Simulation summary

RPBE//r²SCAN+rVV10 predicts that the etch step (*O)2SiF2 + CF4(g) → (*O)SiF3 + *OCF3 (CF4 breaking the Si-O back bond) on α-quartz SiO₂(0001) with a geminal silanol density of 9.7 nm⁻² (1.44 nm² slab model) (remark: r2SCAN+rVV10 missed its lab check on barriers; a lower path may exist) has a barrier height ΔE‡ above the adsorbed pre-reaction complex of 5.13 eV, a TS energy relative to isolated reactants of 5.28 eV, a backward activation energy Ea,b of 1.90 eV and an overall activation energy (maximum energy increase from any state to any subsequent state) of 5.28 eV.

r²SCAN+rVV10 predicts that the reaction BCl3(g) → BCl2* + Cl* (dissociative adsorption) at two neighbouring top atoms (bare Si and bare Si) on H/Si(111) surface, H-covered everywhere but the reaction site (lateral cell area of 1.15 nm²) (remark: this method missed its lab check on barriers; no saddle was found) has a reaction barrier referenced to the starting point of the path of 0.00 eV.